Calculated properties

Pd9ScZr2 in P4/mmm, #123
functional: DFT (r2SCAN)
interband imaginary permittivity ε″ at 3 eV: 18
interband imaginary permittivity ε″ at 5 eV: 8.1

Cd5Li2O5 in C2/m, #12
functional: DFT (r2SCAN)
interband imaginary permittivity ε″ at 3 eV: 4.2
interband imaginary permittivity ε″ at 5 eV: 3.7